Sn3Ge [P-4m2] was studied in GFN1-xTB (tight binding), where its enthalpy of mixing ΔH_mix with respect to pure Fd-3m germanium and Fd-3m tin equals -182.0 meV per atom.